Simulation summary

Calculations on orthorhombic TiPt4Al (Cmmm, orthorhombic) (+3% biaxial strain in the (001) plane) with DFT (r2SCAN) yield a longest distance from Pt to its first shell of neighbours of 3.124 Å and a strain normal to the (001) plane of -4.130 %.
With DFT (r2SCAN), we obtain for B19 VPt (Pmma) (+1.5% uniaxial strain along [001]) a longest distance from Pt to its first shell of neighbours of 2.820 Å and a mean transverse strain of -0.373 %.